Computed values

HSE run on adsorbed Sb atom (Sb_ad) on free-standing monolayer 1T-PtS2 (remark: such sites, shapes and spins missed their lab check) finished: vertical distance of Sb above the outermost atomic plane, charge +1 = 2.45 Å, Sb Bader charge, charge state +1 = 0.64 e, total spin moment, charge state 0 = 1 Bohr magnetons, shortest Sb–S bond length, charge state 0 = 2.40 Å, Sb Bader charge, charge state 0 = 0.82 e, total spin moment, charge state -1 = 0.0 Bohr magnetons